Simulation summary

scalar-relativistic PBE0 predicts that a neutral Li atom interacting with a neutral Zn atom in vacuum (lowest electronic state found, classical scattering by the repulsive part of the potential, by centre-of-mass energy) (remark: not checked against measurements) has a diffusion cross section at 100 eV of 1.58 Å², a diffusion cross section at 300 eV of 0.792 Å², a diffusion cross section at 1000 eV of 0.315 Å² and a diffusion cross section at 3000 eV of 0.122 Å².
scalar-relativistic MP2 predicts that an isolated pair of neutral O and Kr atoms (lowest electronic state found, classical scattering by the repulsive part of the potential, by centre-of-mass energy) (remark: not checked against measurements) has a diffusion cross section at 100 eV of 2.59 Å², a diffusion cross section at 300 eV of 1.57 Å², a diffusion cross section at 1000 eV of 0.742 Å² and a diffusion cross section at 3000 eV of 0.329 Å².
scalar-relativistic ωB97M-V predicts that a neutral Rb atom interacting with a neutral La atom in vacuum (lowest electronic state found, classical scattering by the repulsive part of the potential, by centre-of-mass energy) (remark: not checked against measurements) has a diffusion cross section at 100 eV of 5.93 Å², a diffusion cross section at 300 eV of 3.57 Å², a diffusion cross section at 1000 eV of 1.88 Å² and a diffusion cross section at 3000 eV of 0.998 Å².
scalar-relativistic LDA gives a neutral Y atom interacting with a neutral Ru atom in vacuum (lowest electronic state found, classical scattering by the repulsive part of the potential, by centre-of-mass energy) (remark: not checked against measurements) a diffusion cross section at 100 eV of 4.37 Å², a diffusion cross section at 300 eV of 2.96 Å², a diffusion cross section at 1000 eV of 1.72 Å² and a diffusion cross section at 3000 eV of 0.899 Å².
scalar-relativistic PBE0 predicts that a neutral Sr atom interacting with a neutral Cd atom in vacuum (lowest electronic state found, classical scattering by the repulsive part of the potential, by centre-of-mass energy) (remark: not checked against measurements) has a diffusion cross section at 100 eV of 5.05 Å², a diffusion cross section at 300 eV of 3.15 Å², a diffusion cross section at 1000 eV of 1.79 Å² and a diffusion cross section at 3000 eV of 0.940 Å².
scalar-relativistic r2SCAN predicts that an isolated pair of neutral N and Al atoms (lowest electronic state found, classical scattering by the repulsive part of the potential, by centre-of-mass energy) (remark: not checked against measurements) has a diffusion cross section at 100 eV of 1.85 Å², a diffusion cross section at 300 eV of 0.922 Å², a diffusion cross section at 1000 eV of 0.391 Å² and a diffusion cross section at 3000 eV of 0.145 Å².
scalar-relativistic CCSD(T) predicts that an isolated pair of neutral P and Pt atoms (lowest electronic state found, classical scattering by the repulsive part of the potential, by centre-of-mass energy) (remark: not checked against measurements) has a diffusion cross section at 100 eV of 3.95 Å², a diffusion cross section at 300 eV of 2.53 Å² and a diffusion cross section at 1000 eV of 1.35 Å².
scalar-relativistic MP2 predicts that a neutral S atom interacting with a neutral Br atom in vacuum (lowest electronic state found, classical scattering by the repulsive part of the potential, by centre-of-mass energy) (remark: not checked against measurements) has a diffusion cross section at 100 eV of 3.81 Å², a diffusion cross section at 300 eV of 2.22 Å² and a diffusion cross section at 1000 eV of 1.08 Å².
scalar-relativistic LDA predicts that a neutral Cl atom interacting with a neutral Cd atom in vacuum (lowest electronic state found, classical scattering by the repulsive part of the potential, by centre-of-mass energy) (remark: not checked against measurements) has a diffusion cross section at 100 eV of 3.97 Å², a diffusion cross section at 300 eV of 2.42 Å² and a diffusion cross section at 1000 eV of 1.30 Å².
scalar-relativistic ωB97M-V predicts that an isolated pair of neutral N and Au atoms (lowest electronic state found, classical scattering by the repulsive part of the potential, by centre-of-mass energy) (remark: not checked against measurements) has a diffusion cross section at 100 eV of 2.83 Å², a diffusion cross section at 300 eV of 1.74 Å², a diffusion cross section at 1000 eV of 0.910 Å² and a diffusion cross section at 3000 eV of 0.434 Å².
scalar-relativistic PBE0 gives a neutral He atom interacting with a neutral As atom in vacuum (lowest electronic state found, classical scattering by the repulsive part of the potential, by centre-of-mass energy) (remark: not checked against measurements) a diffusion cross section at 100 eV of 1.37 Å², a diffusion cross section at 300 eV of 0.659 Å², a diffusion cross section at 1000 eV of 0.247 Å² and a diffusion cross section at 3000 eV of 0.0892 Å².
scalar-relativistic PBE0 predicts that a neutral C atom interacting with a neutral Ba atom in vacuum (lowest electronic state found, classical scattering by the repulsive part of the potential, by centre-of-mass energy) (remark: not checked against measurements) has a diffusion cross section at 100 eV of 3.01 Å², a diffusion cross section at 300 eV of 1.73 Å², a diffusion cross section at 1000 eV of 0.808 Å² and a diffusion cross section at 3000 eV of 0.352 Å².
scalar-relativistic CCSD(T) predicts that a neutral La atom interacting with a neutral W atom in vacuum (lowest electronic state found, classical scattering by the repulsive part of the potential, by centre-of-mass energy) (remark: not checked against measurements; less sure, as one determinant describes the pair poorly) has a diffusion cross section at 300 eV of 3.72 Å² and a diffusion cross section at 1000 eV of 2.18 Å².
scalar-relativistic r2SCAN predicts that a neutral B atom interacting with a neutral Ne atom in vacuum (lowest electronic state found, classical scattering by the repulsive part of the potential, by centre-of-mass energy) (remark: not checked against measurements) has a diffusion cross section at 100 eV of 1.28 Å², a diffusion cross section at 300 eV of 0.671 Å², a diffusion cross section at 1000 eV of 0.246 Å² and a diffusion cross section at 3000 eV of 0.0793 Å².
scalar-relativistic MP2 gives a neutral Mn atom interacting with a neutral Ni atom in vacuum (lowest electronic state found, classical scattering by the repulsive part of the potential, by centre-of-mass energy) (remark: not checked against measurements; less sure, as one determinant describes the pair poorly; far from CCSD(T), as second order isn't enough) a diffusion cross section at 100 eV of 3.00 Å², a diffusion cross section at 300 eV of 1.91 Å², a diffusion cross section at 1000 eV of 1.04 Å² and a diffusion cross section at 3000 eV of 0.551 Å².
scalar-relativistic ωB97M-V gives a neutral B atom interacting with a neutral Re atom in vacuum (lowest electronic state found, classical scattering by the repulsive part of the potential, by centre-of-mass energy) (remark: not checked against measurements) a diffusion cross section at 100 eV of 2.52 Å², a diffusion cross section at 300 eV of 1.48 Å², a diffusion cross section at 1000 eV of 0.716 Å² and a diffusion cross section at 3000 eV of 0.327 Å².
scalar-relativistic Hartree-Fock gives a neutral P atom interacting with a neutral Ge atom in vacuum (lowest electronic state found, classical scattering by the repulsive part of the potential, by centre-of-mass energy) (remark: not checked against measurements) a diffusion cross section at 100 eV of 3.32 Å², a diffusion cross section at 300 eV of 1.90 Å², a diffusion cross section at 1000 eV of 0.978 Å² and a diffusion cross section at 3000 eV of 0.457 Å².
scalar-relativistic r2SCAN predicts that a neutral Ti atom interacting with a neutral Hg atom in vacuum (lowest electronic state found, classical scattering by the repulsive part of the potential, by centre-of-mass energy) (remark: not checked against measurements) has a diffusion cross section at 100 eV of 4.61 Å², a diffusion cross section at 300 eV of 2.86 Å², a diffusion cross section at 1000 eV of 1.59 Å² and a diffusion cross section at 3000 eV of 0.853 Å².
scalar-relativistic PBE0 gives a neutral Al atom interacting with a neutral Sn atom in vacuum (lowest electronic state found, classical scattering by the repulsive part of the potential, by centre-of-mass energy) (remark: not checked against measurements) a diffusion cross section at 100 eV of 3.83 Å², a diffusion cross section at 300 eV of 2.32 Å² and a diffusion cross section at 1000 eV of 1.17 Å².
scalar-relativistic ωB97M-V predicts that a neutral Mo atom interacting with a neutral Hf atom in vacuum (lowest electronic state found, classical scattering by the repulsive part of the potential, by centre-of-mass energy) (remark: not checked against measurements) has a diffusion cross section at 100 eV of 4.64 Å², a diffusion cross section at 300 eV of 3.14 Å², a diffusion cross section at 1000 eV of 1.87 Å² and a diffusion cross section at 3000 eV of 1.05 Å².
scalar-relativistic ωB97M-V gives a neutral Zn atom interacting with a neutral Y atom in vacuum (lowest electronic state found, classical scattering by the repulsive part of the potential, by centre-of-mass energy) (remark: not checked against measurements) a diffusion cross section at 100 eV of 4.12 Å², a diffusion cross section at 300 eV of 2.51 Å², a diffusion cross section at 1000 eV of 1.39 Å² and a diffusion cross section at 3000 eV of 0.739 Å².
scalar-relativistic r2SCAN gives a neutral Be atom interacting with a neutral O atom in vacuum (lowest electronic state found, classical scattering by the repulsive part of the potential, by centre-of-mass energy) (remark: not checked against measurements) a diffusion cross section at 100 eV of 1.08 Å², a diffusion cross section at 300 eV of 0.460 Å², a diffusion cross section at 1000 eV of 0.159 Å² and a diffusion cross section at 3000 eV of 0.0494 Å².
scalar-relativistic r2SCAN predicts that a neutral Ne atom interacting with a neutral Cr atom in vacuum (lowest electronic state found, classical scattering by the repulsive part of the potential, by centre-of-mass energy) (remark: not checked against measurements) has a diffusion cross section at 100 eV of 2.59 Å², a diffusion cross section at 300 eV of 1.37 Å², a diffusion cross section at 1000 eV of 0.655 Å² and a diffusion cross section at 3000 eV of 0.290 Å².
scalar-relativistic r2SCAN gives a neutral As atom interacting with a neutral Nb atom in vacuum (lowest electronic state found, classical scattering by the repulsive part of the potential, by centre-of-mass energy) (remark: not checked against measurements) a diffusion cross section at 100 eV of 4.50 Å², a diffusion cross section at 300 eV of 2.78 Å², a diffusion cross section at 1000 eV of 1.48 Å² and a diffusion cross section at 3000 eV of 0.797 Å².
scalar-relativistic r2SCAN predicts that a neutral Sr atom interacting with a neutral La atom in vacuum (lowest electronic state found, classical scattering by the repulsive part of the potential, by centre-of-mass energy) (remark: not checked against measurements) has a diffusion cross section at 100 eV of 5.83 Å², a diffusion cross section at 300 eV of 3.57 Å², a diffusion cross section at 1000 eV of 1.90 Å² and a diffusion cross section at 3000 eV of 1.01 Å².
scalar-relativistic PBE0 predicts that a neutral F atom interacting with a neutral Kr atom in vacuum (lowest electronic state found, classical scattering by the repulsive part of the potential, by centre-of-mass energy) (remark: not checked against measurements) has a diffusion cross section at 100 eV of 2.71 Å², a diffusion cross section at 300 eV of 1.64 Å², a diffusion cross section at 1000 eV of 0.794 Å² and a diffusion cross section at 3000 eV of 0.355 Å².
scalar-relativistic MP2 predicts that a neutral F atom interacting with a neutral As atom in vacuum (lowest electronic state found, classical scattering by the repulsive part of the potential, by centre-of-mass energy) (remark: not checked against measurements) has a diffusion cross section at 100 eV of 2.55 Å², a diffusion cross section at 300 eV of 1.55 Å² and a diffusion cross section at 1000 eV of 0.734 Å².
scalar-relativistic ωB97M-V predicts that an isolated pair of neutral Ti and Kr atoms (lowest electronic state found, classical scattering by the repulsive part of the potential, by centre-of-mass energy) (remark: not checked against measurements) has a diffusion cross section at 100 eV of 4.24 Å², a diffusion cross section at 300 eV of 2.50 Å², a diffusion cross section at 1000 eV of 1.25 Å² and a diffusion cross section at 3000 eV of 0.606 Å².
scalar-relativistic LDA gives a neutral Ne atom interacting with a neutral Hg atom in vacuum (lowest electronic state found, classical scattering by the repulsive part of the potential, by centre-of-mass energy) (remark: not checked against measurements) a diffusion cross section at 100 eV of 3.68 Å², a diffusion cross section at 300 eV of 2.19 Å², a diffusion cross section at 1000 eV of 1.13 Å² and a diffusion cross section at 3000 eV of 0.556 Å².
scalar-relativistic PBE0 gives an isolated pair of neutral Zr and Os atoms (lowest electronic state found, classical scattering by the repulsive part of the potential, by centre-of-mass energy) (remark: not checked against measurements) a diffusion cross section at 100 eV of 4.69 Å², a diffusion cross section at 300 eV of 3.22 Å², a diffusion cross section at 1000 eV of 1.92 Å² and a diffusion cross section at 3000 eV of 1.07 Å².
scalar-relativistic Hartree-Fock gives a neutral Mn atom interacting with a neutral Tl atom in vacuum (lowest electronic state found, classical scattering by the repulsive part of the potential, by centre-of-mass energy) (remark: not checked against measurements) a diffusion cross section at 100 eV of 4.95 Å², a diffusion cross section at 300 eV of 3.01 Å², a diffusion cross section at 1000 eV of 1.64 Å² and a diffusion cross section at 3000 eV of 0.899 Å².
scalar-relativistic Hartree-Fock gives an isolated pair of neutral Cl and Mn atoms (lowest electronic state found, classical scattering by the repulsive part of the potential, by centre-of-mass energy) (remark: not checked against measurements) a diffusion cross section at 100 eV of 3.25 Å², a diffusion cross section at 300 eV of 1.86 Å², a diffusion cross section at 1000 eV of 0.928 Å² and a diffusion cross section at 3000 eV of 0.429 Å².